Calculated properties

With DFT (PBEsol), we obtain for neutral Rh(Nb) in Mn1 Nb6 Rh1 (Pm-3) (vs. pure elements, 32 atoms/cell) (remark: doubtful) a formation energy E_f of -0.4 eV.
With r2SCAN meta-GGA, we obtain for neutral V(Ir) (site 1 of 2) in Ir2 Nb3 Ti3 (Pmm2) (vs. pure elements, 32 atoms/cell) a formation energy E_f of 5.4 eV.